Simulation summary

HfSn3O8 in P-4m2, tetragonal, -1% uniaxial strain along [001] / rMS-RPBEl / strain energy per atom: 0.692 meV/atom / σ_uniaxial (tensile > 0): -1.353 GPa
2H-ZnS, +4.5% shear strain between [1-100] and [0001] / r2SCAN / strain energy per atom: 3.658 meV/atom / shearing stress (τ): 1.327 GPa
ScAuO2 in R-3m, rhombohedral, +3% biaxial strain in the (0001) plane, other dimensions held / AM05 / strain energy per atom: 20.21 meV/atom / avg. in-plane stress (+ = tension): 7.390 GPa
CdHg3Te4 in I-42m, +6.75% shear strain between [001] and [110] / r2SCAN / strain energy per atom: 10.00 meV/atom / shearing stress (τ): 1.351 GPa
FeRh2In in P4/mmm, -3% uniaxial strain along [100] / MACE-MPA-0 (machine-learned potential) / strain energy per atom: 6.994 meV/atom / σ_uniaxial (tensile > 0): -5.177 GPa
CrSi2 in Fddd, orthorhombic, +3% biaxial strain in the (001) plane, other dimensions held / PET-OMat-S (machine-learned potential) / strain energy per atom: 25.78 meV/atom / avg. in-plane stress (+ = tension): 10.75 GPa
Al2BAs3 in Imm2, +1% biaxial strain in the (100) plane / TM / strain energy per atom: 2.560 meV/atom / avg. in-plane stress (+ = tension): 2.108 GPa
Ag2CdSiSe3Te in Cm, monoclinic, -3% biaxial strain in the (100) plane / r2SCAN / strain energy per atom: 9.480 meV/atom / avg. in-plane stress (+ = tension): -1.823 GPa
VBiO5 in C2/c, monoclinic, +1.5% biaxial strain in the (001) plane / PBEsol / strain energy per atom: 1.709 meV/atom / avg. in-plane stress (+ = tension): 1.151 GPa
ZrPtSn in F-43m, +3% uniaxial strain along [001] / BEEF-vdW / strain energy per atom: 7.748 meV/atom / σ_uniaxial (tensile > 0): 3.698 GPa
NaCl-type SrO, +2.4% biaxial strain in the (110) plane, other dimensions held / rigid-ion Morse (force field) / strain energy per atom: 10.14 meV/atom / avg. in-plane stress (+ = tension): 3.746 GPa
InAl4SbAs4 in Imm2, orthorhombic, +1% biaxial strain in the (001) plane / PBEsol / strain energy per atom: 1.428 meV/atom / avg. in-plane stress (+ = tension): 0.904 GPa